Calculated properties

- Si vacancy with added 2 H near the interface of nitrided SiO2 on 4H-SiC(11-20), 2.2 Å into the 4H-SiC from interface 1: TASK (remark: one site in one model; the same calculation in HSE06 missed its lab check) (-1/-2) charge transition level above the VBM of 4H-SiC 1.86 eV